Computed values

Crystal  Space group  Case  Theory  Remark  Highest-frequency Γ mode without LO–TO splitting [cm^-1]
HfTiNbGe  P4mm  -  HSE  without LO-TO splitting  262
ordered Ba0.5Ca0.5Sr2InO  I4/mmm, No. 139  strained +1.12% in shear between [001] and [100]  r²SCAN  without LO-TO splitting  303
AlZrCN  R3m  -  MACE-MPA-0 (machine-learned potential)  without LO-TO splitting  622
AgCu2I4  P-42m, No. 111  ε_biax = -2.4% in the (001) plane  PET-MAD-S 1.6 (machine-learned potential)  without LO-TO splitting  171